Hf4Ni4Si7 (I4/mmm): theory against experiment

Lattice constant c
- lab: 5.09 Å (Co4Zr4Ge7 type)
- calculated, PBE: 5.105 Å

Lattice constant a
- lab: 12.87 Å (Co4Zr4Ge7 type)
- calculated, PBE: 12.88 Å